{"formula": "GdRu4Sn6", "sg": "#121", "case": "Sb_Sn (site 1 of 2), 16.7% Sb-doped", "xc": "BLYP+U", "remark": "doubtful: the average over energy may be far from the value at the Fermi level itself, and can even change the other way", "density of states N(E) averaged over approximately EF ± 0.4 eV [states/eV per atom]": 0.258}